At the transition-state theory on r2SCAN+rVV10 level, the reaction [C6H4N3]H* + HfCl4 → [C6H4N3]HfCl3* + HCl at a full inhibitor layer of benzotriazole (bound by benzotriazole → C6H5N3*; 2.0 per nm²) on bare W(110) surface (1.48 nm² cell, gas at 10 Pa) (remark: not checked against measurements; an unconfirmed saddle; with estimated vibrations) shows a log10 of the prefactor of the reaction from the adsorbed state in s⁻¹ (250 °C) of 13.1 and a log10 of the rate constant of the reaction from the adsorbed state in s⁻¹ (250 °C) of -1.5. According to ωB97M-V//ωB97X-D3(BJ), the gas-phase dissociative electron attachment e⁻ + Si(NMe2)3(OiPr) → Si(NMe2)2(OiPr)⁻ + NMe2 (remark: not checked against measurements) has a thermochemical threshold energy at 0 K of 3.11 eV. According to rev-vdW-DF2//r2SCAN+rVV10, the reaction Mg* + H(Me2amd)(g) → Mg(Me2amd)* + H* (on O) (Me2amd = N,N'-dimethylacetamidinate) at a top Mg atom (originally bonded to 5 O) on bare (100) facet of MgO (1.41 nm² cell) (remark: not checked against measurements; a state may be metastable) has a reaction energy of the ligand's uptake of -0.69 eV. According to transition-state theory on rev-vdW-DF2//r2SCAN+rVV10, HfCl4 adsorbed on a-InGaZnO4 (6.9 OH/nm²) (1.16 nm² cell, gas at 10 Pa) (remark: not checked against measurements; includes a rearrangement of the surface; one patch of a glass that a learned potential made; the adsorbed molecule has a nearly broken bond; the slab has a lower form) has a log10 of the equilibrium fractional coverage by the intact molecule, ignoring reactions (250 °C) of 0.0. At the transition-state theory on r2SCAN-D4//PBE0-D3(BJ) level, the gas-phase reaction In(NMe2)3 + H2O → In(NMe2)2(OH) + HNMe2 (remark: not checked against measurements; the saddle lies below the separated products; the reactants first form a complex; the barrier from the reactants' complex may be much higher) shows a log10 of the rate per molecule in s⁻¹ under 100 Pa of the co-reactant (400 °C) of 6.5. At the PBEsol on HSE06 geometries level, a pair made of a carbon monovacancy and a carbon monovacancy in 4H-silicon carbide (4H polytype, charge +1, spin 1/2, on the hexagonal site of C and the quasi-cubic site of C, about Cs symmetry, nucleus: Si with 2 C at 2.02 to 2.03 Å and 3 Si at 2.38 to 2.64 Å, 2.62 Å from the atom with the most spin) shows a net spin on the atom (in its Voronoi cell) of 0.113 electrons. According to LDA on r2SCAN+rVV10 geometries, a substrate-free Hf0.5Zr0.5O2 film 6 cation layers thick, cut parallel to the (-111) plane of the monoclinic P21/c crystal (Hf and Zr in alternate planes, bare, doped with 2 La for Hf and 1 O vacancy per 44 Å² cell, dopants in the outermost cation layer) (remark: the same calculation in r2SCAN+rVV10 missed its lab check) has a segregation energy from the film's middle (negative if favorable) of -1.463 eV per La. According to PBEsol ΔSCF on r2SCAN+rVV10 geometries, a Ga atom (in CH3Ga; bonded to C, and to 3 Ru of the surface) of reacted GaMe3 (split into CH3Ga (on Ru) and 2 × CH3 (on Ru)) on bare Ru(0001) (coverage 0.99 per nm²) (remark: not checked against measurements; other products may be lower) has a core-level Ga 2p3/2 binding-energy shift (relative to Ga bonded to 3 C in gaseous GaMe3, after adding the adsorbate-free surface's work function) of -1.83 eV. According to transition-state theory on r2SCAN+rVV10, the reaction Mo(PhEt)2 → C16H19Mo* + H* (by C-H scission; Mo(PhEt)2 = bis(ethylbenzene)molybdenum) at a full inhibitor layer of butanethiol (bound by BuSH → C4H9S* + ½ H2; 5.9 per nm²) on bare Mo(110) surface (1.54 nm² cell, gas at 10 Pa) (remark: not checked against measurements; a structure isn't fully relaxed; from a constrained structure, not a true saddle; the final products' energy is unknown; the inhibitors move aside, over an unknown barrier; with estimated vibrations) has a log10 of the net rate per site in s⁻¹, ignoring competing reactions (150 °C) of -49.3, a log10 of the net rate per site in s⁻¹, ignoring competing reactions (250 °C) of -40.3 and a log10 of the net rate per site in s⁻¹, ignoring competing reactions (350 °C) of -34.1. At the HSE06 on r2SCAN geometries level, a Ga atom (bonded to 4 O; 2.84 Å from the defect) at interstitial H (charge -1; as H on metal; nearest metals In at 1.8 Å, In at 2.0 Å, Ga at 2.8 Å, In at 3.0 Å and Ga at 3.7 Å) in amorphous ternary oxide containing indium and gallium in a mole ratio of 3 to 1 (remark: such values missed their lab check; a learned potential made the glass; usually not the lowest form at this charge) shows a quadrupole coupling C_Q of ⁷¹Ga of 18.2 MHz. According to r2SCAN+rVV10, a free-standing (100) film of 7 cation layers cut from tetragonal (P42/nmc) Hf0.5Zr0.5O2 (indexed on a 3.6 × 3.6 × 5.2 Å cell, Hf and Zr in alternate planes, bare) (remark: not checked against measurements) has an energy of the crystal that it was cut from relative to the bulk monoclinic (P21/c) phase of 94.5 meV per cation. According to r2SCAN+rVV10, a substrate-free alpha-Al2O3 film (R-3c corundum) with (11-20) orientation and 6 layers of cations (indexed on a 4.8 × 4.8 × 13.0 Å cell, with 2 H2O taken up on each face per 36 Å² cell) (remark: not checked against measurements) has a mean bond length of O bound to 3 cations (at the surface) of 1.83 Å, a mean Bader charge of O bound to 3 cations (at the surface) of -1.65 e, a mean bond length of O bound to 4 cations (at the surface) of 1.92 Å, a mean Bader charge of O bound to 4 cations (at the surface) of -1.67 e, a mean bond length of OH bound to 1 cation (at the surface) of 1.81 Å and a mean Bader charge of OH bound to 1 cation (at the surface) of -0.80 e. At the DFT-r2SCAN level, interstitial H in amorphous In-Ga-Zn oxide (In:Ga:Zn = 1:1:4) (charge -1, with H bonded to In at 1.86 Å, In at 1.91 Å, and 2.62 Å from the nearest O) (remark: a learned potential made the glass; this method's wavenumbers just missed their lab check) shows a highest harmonic wavenumber of H of 1657 cm-1 and a Bader charge of H of -0.47 e. At the DFT-r2SCAN level, an O atom (bonded to 1 In and 2 Ga; 3.77 Å from the defect) at interstitial H (charge -1; as H on metal; nearest metals Zn at 1.7 Å, Zn at 1.7 Å, In at 2.7 Å, In at 3.2 Å and Zn at 3.4 Å) in amorphous In-Ga-Zn oxide (In:Ga:Zn = 2:1:2) (remark: such values missed their lab check; a learned potential made the glass; usually not the lowest form at this charge) shows a quadrupole coupling C_Q of ¹⁷O of 3.61 MHz and a field-gradient asymmetry η of 0.40. At the RPBE-D3//r2SCAN+rVV10 level, InEt3 adsorbed on hydroxylated wurtzite ZnO(10-10), with 3.0 terminal OH, 3.0 bridging OH and 3.0 H2O per nm² (coverage 0.75 per nm², intact) (remark: not checked against measurements) shows an adsorption energy (negative if bound) of -1.08 eV. According to ωB97M-V/SMD//B3LYP-D4, ethylenediamine-mediated aqueous Si–N bond hydrolysis in the Si(NHSiH3)3-NH2 cluster model of SiN_x (3 further explicit waters, etchant at 1 mol/L, associative path) (remark: this method missed its lab check) has a Gibbs energy of the reactant complex relative to the separated reactants (25 °C) of 18.0 kJ/mol, a Gibbs energy of the first transition state relative to the separated reactants (Si-O forms and H transfer, 25 °C) of 63.8 kJ/mol, a Gibbs energy of the first intermediate relative to the separated reactants (adduct, 25 °C) of 53.0 kJ/mol, a Gibbs energy of the second transition state relative to the separated reactants (H transfer, 25 °C) of 60.0 kJ/mol, a Gibbs energy of the second intermediate relative to the separated reactants (adduct, 25 °C) of 13.9 kJ/mol and a Gibbs energy of the product complex relative to the separated reactants (25 °C) of -40.8 kJ/mol.